First-principles data

formula  symmetry  case  functional  remark  m_e* [m0]  lab value
SbS₂  C2/m  -  HSE06+D3  -  0.34  -
NiCu₂Mn₂O₆  R3  -  HSE06 hybrid DFT  doubtful  1.42  -
C₁₈H₁₄O₂Se₂  P-1  +3% biaxial strain in the (001) plane  AK13  doubtful  1.72  -
CsZnBiBr₆  P-31c  -  HSE06 hybrid DFT  -  0.99  -
LiNbIrTl  F-43m  -  vdW-DF-C09  -  0.34  -
ordered Mg₀.₈Hg₀.₂O  I4/m  -  GGA-PBEsol  -  0.28  -
wurtzite zinc telluride  P6₃mc  +2% uniaxial strain along [11-20]  HSE12s  -  0.12  unstrained ZnTe (F-43m): electron mass = 0.12 m_e (weighted average over directions)
CsHS  P21/m  on the lattice of CsHSe  r2SCAN meta-GGA  -  0.41  -